Computed values

| crystal | space group | system | theory | computed electronic band gap [eV] |
|---|---|---|---|---|
| Ta2Nb2AsP3 | Cm, #8 | m/n superlattice, m = 1, n = 1 | PBE | 0.00 |